Computed values

- Si0.5Ge0.5(100) (2×1) reconstruction with one H on each atom of the dimers, etch step H2O2(g) → H2O (near the surface, with no covalent bond to it) + O (on the site's own Ge and its neighbour Si), with the surface's Ge-Si (the named bond) parted (the first reaction of H2O2 near the Ge-Si dimer bond of (*Si)2(*SiH)GeH), starting geometry around one Si atom: Si-H bond of 1.49 Å, Si-Ge bonds of 2.38, 2.39 and 2.44 Å, in a cell of 1.22 nm²: transition-state theory on HSE06-D3(BJ)//r2SCAN+rVV10 (remark: r2SCAN+rVV10 missed its lab check on barriers; another bond may react more easily; one random arrangement of the alloy) lg(r/s⁻¹) per free surface site at 25 °C, starting from the gas at a pressure of 1 Torr -12.1, lg(r/s⁻¹) per free surface site at 250 °C, starting from the gas at a pressure of 1 Torr -5.9, lg(r/s⁻¹) per free surface site at 600 °C, starting from the gas at a pressure of 1 Torr -2.3, log10 of the rate coefficient in s⁻¹ for crossing the activation barrier from the adsorbed state, 25 °C -5.4, log10 of the rate coefficient in s⁻¹ for crossing the activation barrier from the adsorbed state, 250 °C 2.0
- Si(110), with one H on each top Si atom, etch step (*Si)(*SiH)2SiH + HF(g) → (*Si)(*SiH)2SiF + H2(g) (HF replacing H), 1.25 nm² cell: transition-state theory on r2SCAN+rVV10 (remark: this method missed its lab check on barriers) log10 of the rate of passage through the TS in s⁻¹ per free site from the gas-phase reactant at 1 Torr and 25 °C -16.7, log10 of the rate of passage through the TS in s⁻¹ per free site from the gas-phase reactant at 1 Torr and 250 °C -8.1, log10 of the rate of passage through the TS in s⁻¹ per free site from the gas-phase reactant at 1 Torr and 600 °C -3.4, log₁₀[k(25 °C)/s⁻¹] for reaction from the adsorbed complex -10.0
- α-cristobalite SiO2(101) with 4.9 single Si-OH groups per nm², etch step (*O)SiF3 + HF(g) → *OH + SiF4(g) (HF breaking the last Si-O back bond; once the site has reacted with 2 HF), A = 1.63 nm² per surface cell: transition-state theory on r2SCAN+rVV10 (remark: this method missed its lab check on barriers) lg(r/s⁻¹) per free surface site at 250 °C, starting from the gas at a pressure of 1 Torr -3.1, lg(r/s⁻¹) per free surface site at 600 °C, starting from the gas at a pressure of 1 Torr -1.0, log10 of the rate coefficient in s⁻¹ for crossing the activation barrier from the adsorbed state, 25 °C -8.2, log10 of the rate coefficient in s⁻¹ for crossing the activation barrier from the adsorbed state, 250 °C 0.6, log10 of the rate coefficient in s⁻¹ for crossing the activation barrier from the adsorbed state, 600 °C 5.3
- β-Si3N4(0001) with 6.0 NH2 and 6.0 NH per nm², reaction N-H* + SiH3(NSi2H6) → N-SiH2(NSi2H6)* + H2 (first ligand exchange), 1.50 nm² cell: transition-state theory on RPBE//r2SCAN+rVV10 (remark: r2SCAN+rVV10 missed its lab check on barriers) log rate (base 10, s⁻¹ per free site) with the gas at 1 Torr as the initial state, at 100 °C -24.5, log rate (base 10, s⁻¹ per free site) with the gas at 1 Torr as the initial state, at 200 °C -19.6, log rate (base 10, s⁻¹ per free site) with the gas at 1 Torr as the initial state, at 300 °C -16.4, log rate (base 10, s⁻¹ per free site) with the gas at 1 Torr as the initial state, at 400 °C -14.1
- H-passivated 4H-SiC(0001) surface with bilayer steps, reaction SiH3(g) + H* → SiH4(g) (abstraction by a radical) at a surface C atom at a step's edge, lateral cell area of 2.62 nm²: transition-state theory on rev-vdW-DF2//r2SCAN+rVV10 (remark: r2SCAN+rVV10 missed its lab check on barriers; a barrierless path may exist) log rate (base 10, s⁻¹ per free site) with the gas at 1 Torr as the initial state, at 1100 °C 2.7, log rate (base 10, s⁻¹ per free site) with the gas at 1 Torr as the initial state, at 1350 °C 3.0, log rate (base 10, s⁻¹ per free site) with the gas at 1 Torr as the initial state, at 1600 °C 3.3
- H-Ge(110) surface with each top Ge atom singly terminated, etch step (*Ge)(*GeH)2GeH + HF(g) → (*Ge)(*GeH)GeHF + *GeH2 (HF breaking the Ge-Ge chain bond), 1.36 nm² slab model: transition-state theory on HSE06-D3(BJ)//r2SCAN+rVV10 (remark: r2SCAN+rVV10 missed its lab check on barriers) log10 of the rate of passage through the TS in s⁻¹ per free site from the gas-phase reactant at 1 Torr and 25 °C -28.3, log10 of the rate of passage through the TS in s⁻¹ per free site from the gas-phase reactant at 1 Torr and 250 °C -14.7, log10 of the rate of passage through the TS in s⁻¹ per free site from the gas-phase reactant at 1 Torr and 600 °C -7.4, log₁₀[k(25 °C)/s⁻¹] for reaction from the adsorbed complex -21.4
- clean surface of amorphous HfO2, ligand transfer O* + CCl4 → O-CCl3* + Cl*, which hands Cl to a top Hf atom (originally bonded to 5 O), A = 1.19 nm² per surface cell: transition-state theory on r2SCAN+rVV10 (remark: not checked against measurements; a lower path may exist; one patch of a glass that a learned potential made) lg(r/s⁻¹) per free surface site at 150 °C, starting from the gas at a pressure of 1 Torr 4.4, lg(r/s⁻¹) per free surface site at 250 °C, starting from the gas at a pressure of 1 Torr 4.0, lg(r/s⁻¹) per free surface site at 350 °C, starting from the gas at a pressure of 1 Torr 3.7, log10 of the rate coefficient in s⁻¹ for crossing the activation barrier from the adsorbed state, 150 °C 5.4, log10 of the rate coefficient in s⁻¹ for crossing the activation barrier from the adsorbed state, 250 °C 6.9, log10 of the rate coefficient in s⁻¹ for crossing the activation barrier from the adsorbed state, 350 °C 7.9
- H-precovered Si(001)-(2×1), reaction site excepted, with one As atom in the subsurface directly under the site, reaction SiH2Cl2(g) → SiH2Cl* + Cl* (dissociative adsorption) at the two atoms of one dimer (bare Si and bare Si), lateral cell area of 2.36 nm²: transition-state theory on HSE06-D3(BJ)//r2SCAN+rVV10 (remark: r2SCAN+rVV10 missed its lab check on barriers; a barrierless path may exist) log rate (base 10, s⁻¹ per free site) with the gas at 1 Torr as the initial state, at 400 °C 2.6, log rate (base 10, s⁻¹ per free site) with the gas at 1 Torr as the initial state, at 600 °C 2.4, log rate (base 10, s⁻¹ per free site) with the gas at 1 Torr as the initial state, at 800 °C 2.3, log rate (base 10, s⁻¹ per free site) with the gas at 1 Torr as the initial state, at 1000 °C 2.2, lg(k/s⁻¹), adsorbed state → TS, at 400 °C 9.6, lg(k/s⁻¹), adsorbed state → TS, at 600 °C 10.1
- otherwise H-covered GaN(0001), reaction H2(g) + CH3* → H* + CH4(g) (exchange with a surface group; the molecule's H atom bonds to the surface group's C atom, and the rest of the molecule stays on the surface) at a surface Ga atom, H on three top atoms in four, a neighbouring Ga bears H, 1.05 nm² cell: transition-state theory on RPBE//r2SCAN+rVV10 (remark: not checked against measurements) log rate (base 10, s⁻¹ per free site) with the gas at 1 Torr as the initial state, at 700 °C -2.6, log rate (base 10, s⁻¹ per free site) with the gas at 1 Torr as the initial state, at 900 °C -1.7, log rate (base 10, s⁻¹ per free site) with the gas at 1 Torr as the initial state, at 1100 °C -1.0
- clean (001) surface of GaAs in the c(4×4)α reconstruction, reaction Al(CH3)3(g) → Al(CH3)2* + CH3* (dissociative adsorption; Al(CH3)2 goes to the As atom and CH3 to the Ga atom) at the two atoms of one dimer (bare Ga and bare As), mid-block dimer, 1.28 nm² periodic cell: transition-state theory on rev-vdW-DF2//r2SCAN+rVV10 (remark: r2SCAN+rVV10 missed its lab check on barriers) log rate (base 10, s⁻¹ per free site) with the gas at 1 Torr as the initial state, at 400 °C 3.7, log rate (base 10, s⁻¹ per free site) with the gas at 1 Torr as the initial state, at 550 °C 3.0, log rate (base 10, s⁻¹ per free site) with the gas at 1 Torr as the initial state, at 700 °C 2.5
- fluorine-terminated m-ZrO2(-111) with a F surface density of 18.0 nm⁻², ligand transfer F* + SiCl4 → Cl* + SiFCl3, which hands Cl to a top Zr atom (originally bonded to 5 F and 3 O), A = 1.33 nm² per surface cell: transition-state theory on r2SCAN+rVV10 (remark: this method missed its lab check on barriers; a higher saddle may lie on the way; the starting site has a lower form; the surface is metastable, as it has a lower form) lg(r/s⁻¹) per free surface site at 150 °C, starting from the gas at a pressure of 1 Torr -5.7, lg(r/s⁻¹) per free surface site at 250 °C, starting from the gas at a pressure of 1 Torr -4.5, lg(r/s⁻¹) per free surface site at 350 °C, starting from the gas at a pressure of 1 Torr -3.7, log10 of the rate coefficient in s⁻¹ for crossing the activation barrier from the adsorbed state, 150 °C 0.4, log10 of the rate coefficient in s⁻¹ for crossing the activation barrier from the adsorbed state, 250 °C 2.4, log10 of the rate coefficient in s⁻¹ for crossing the activation barrier from the adsorbed state, 350 °C 3.8
- (110) face of rutile TiO2 without adsorbates, etch step CF3I(g) → CF3 (on 1 O and 1 Ti) + I (on 1 Ti) (CF3I breaking its C-I bond), A = 1.15 nm² per surface cell: transition-state theory on rev-vdW-DF2//r2SCAN+rVV10 (remark: not checked against measurements; sensitive to the slab's thickness) lg(r/s⁻¹) per free surface site at 25 °C, starting from the gas at a pressure of 1 Torr -23.5, lg(r/s⁻¹) per free surface site at 250 °C, starting from the gas at a pressure of 1 Torr -12.7, lg(r/s⁻¹) per free surface site at 600 °C, starting from the gas at a pressure of 1 Torr -6.9, log10 of the rate coefficient in s⁻¹ for crossing the activation barrier from the adsorbed state, 25 °C -19.8, log10 of the rate coefficient in s⁻¹ for crossing the activation barrier from the adsorbed state, 250 °C -5.9, log10 of the rate coefficient in s⁻¹ for crossing the activation barrier from the adsorbed state, 600 °C 1.5